{"compound": "free-standing ZrO2 slab (parent phase: polar orthorhombic Pca21, orientation: (111), cation layers: 5)", "system": "polar axis [001], HCl-covered surfaces (3 HCl/46 Å² each)", "method": "one-shot HSE06 on r2SCAN+rVV10 orbitals and geometries", "remark": "not checked against measurements", "parent-crystal ΔE vs. bulk monoclinic (P21/c) [meV per cation]": 62.4}
{"compound": "unsupported 7-cation-layer HfO2 (112) slab cleaved from the tetragonal P42/nmc phase", "system": "hkl relative to a 3.6 Å × 3.6 Å × 5.2 Å cell, unpassivated", "method": "r2SCAN+rVV10", "remark": "not checked against measurements", "parent-crystal ΔE vs. bulk monoclinic (P21/c) [meV per cation]": 127.8}
{"compound": "unsupported 6-cation-layer Hf0.5Zr0.5O2 (110) slab cleaved from the tetragonal P42/nmc phase", "system": "indexed on a 3.6 × 3.6 × 5.2 Å cell, Hf and Zr in alternate planes, 2×1 cell, bare, held to its symmetry", "method": "one-shot HSE06 on r2SCAN+rVV10 orbitals and geometries", "remark": "not checked against measurements", "parent-crystal ΔE vs. bulk monoclinic (P21/c) [meV per cation]": 125.9}